First-principles data

Crystal	System	Method	Remark	Result
Ni atom dissolved interstitially in amorphous Al2SiO5	midgap Fermi level	HSE06 on r2SCAN geometries	not checked against measurements; a learned potential made the glass	preferred charge state 1 e
oxygen vacancy with incorporated nitrogen near the interface between amorphous SiO2 and the amorphous InGaZnO4 beneath it	3.1 Å from interface 2 on the amorphous InGaZnO4 side	HISS	one site in one model; a lower structure may be missing; not checked against measurements	binding energy of N relative to a free N atom (positive if bound), charge state +2 before and after binding 1.96 eV
a-InGaZnO4 (6.9 OH/nm²)	reaction O-SiMe2(NMe2)* + H2O → O-SiMe2(OH)* + HNMe2 (co-reactant's ligand exchange; following O-H* + SiMe2(NMe2)2 → O-SiMe2(NMe2)* + HNMe2; the grafted Si is bonded to one O of the surface), A_cell = 1.16 nm²	transition-state theory on rev-vdW-DF2//r2SCAN+rVV10	r2SCAN+rVV10 missed its lab check on barriers; a higher saddle may lie on the way; one patch of a glass that a learned potential made	log10 of the rate constant of crossing the barrier from an intermediate in s⁻¹, 300 °C 4.1; log10 of the rate constant of crossing the barrier from an intermediate in s⁻¹, 400 °C 5.3
amorphous HfO2 film on amorphous InGa3Zn2O8	Hf atom (bonded to 1 F at 1.95 Å and 5 O at 1.98 to 2.40 Å; bonded to the added F; 0.6 Å into the amorphous HfO2 from the interface) at an O vacancy with added 2 F (charge 0; 1.4 Å into the amorphous InGa3Zn2O8 from the interface) in a stack	PBEsol ΔSCF on HSE06 geometries	atoms' shifts narrowly missed their lab check; one small model of the interface; includes a wider rearrangement of the stack; the frozen core made Hf's shifts 21% too large in test molecules	XPS binding-energy shift of Hf 4f from the same atom's defect-free value -0.34 eV; initial-state contribution to the Hf 4f core-level shift relative to the same atom without the defect -0.50 eV; final-state (screening) contribution to the Hf 4f binding energy shift relative to the same atom in the defect-free structure 0.16 eV